According to DFT (PBE), the (110) surface of LiNiCdIn (F-43m, No. 216) (6.8 Å thick) has a surface energy γ of 0.8 J/m2. At the EAM (force field) level, the (010) surface of TiWAl6 (C2/m) (3.8 Å film) shows a surface energy γ of 1.2 J/m2.